{"formula": "AlAsO3", "sg": "Pnma", "xc": "PBE0", "static dielectric constant": 20.9}
{"formula": "ErCsO₂", "sg": "No. 194", "xc": "an optimally tuned hybrid", "remark": "4f levels left out", "calculated band gap [eV]": 4.96}